Calculated properties

When La₃Mg₄Y (space group P4/mmm) is calculated with r2SCAN meta-GGA, the ΔHf is -0.13 eV atom⁻¹. When L10 VRh is calculated with HSE06 hybrid DFT (remark: doubtful: it includes the strain energy of another functional's geometry), the ΔHf is -0.48 eV atom⁻¹. We ran DFT-LDA on WTa₅Al₂ (space group P4̄m2) (remark: doubtful: it includes the strain energy of another functional's geometry) and found that its ΔHf is -0.09 eV atom⁻¹. We ran HSE06 hybrid DFT on ScVNO (space group P4/mmm) and found that its ΔHf is -2.40 eV atom⁻¹.